When CaNaP [P4/nmm] is calculated with hybrid DFT (HSE06), the atomic volume is 28.4 Å3/atom.

When CN₂Na₂ [C2/m] is calculated with DFT (r2SCAN) (remark: without LO-TO splitting), the highest phonon wavenumber at q = 0 (without LO–TO splitting) is 2053 cm⁻¹.

When H₃MoW₂ [Cmcm] is calculated with DFT (r2SCAN), the E_f is 0.13 eV per atom.

When CuInNb₄ [I422] is calculated with DFT (r2SCAN), the atomic volume is 17.8 Å3/atom.

We ran DFT (r2SCAN) on C₂Ge₃Si₅ [R3m] (under 4 GPa pressure) and found that its relative change in volume ΔV/V_0 is -3.663 %.

When β-N₄Si₃ [P6₃/m] (under +3.38% shear between [0001] and [11-20]) is calculated with GFN1-xTB (tight binding), the E_strained − E_unstrained is 2.889 meV atom⁻¹ and the σ_shear is 2.415 GPa.

When spinel Al₂CdO₄ (under +1.5% shear between [110] and [001]) is calculated with G0W0+BSE, the n(589 nm) with excitonic effects is 1.877.

We ran DFT (r2SCAN) on AlO₃Sc [R-3] (fixed GaAlO₃ cell) and found that its average nearest-neighbor distance ⟨d_NN⟩ is 1.852 Å and its ⟨d⟩ from the Sc site to its 6 NNs is 2.056 Å.